wurtzite CdSe (P63mc, #186), calcium incorporated on the cadmium sublattice (Ca_Cd), with the pure elements as reservoirs
functional: rev-vdW-DF2 with HSE06 band edges
remark: not checked against measurements
midgap formation energy: -2.20 eV
favored charge state for the Fermi level at the gap center: 0.00 e